* reaction HCOOH* → HCO* + OH* on Ru(0001) precovered with 1.3 PhEt per nm², 1.59 nm² cell, PhEt: ethylbenzene: rev-vdW-DF2 (remark: this method missed its lab check on clean surfaces' barriers; the clean surface's cell may differ in width) difference in gas-referenced transition-state energy between the covered and clean surfaces (covered − clean) 0.02 eV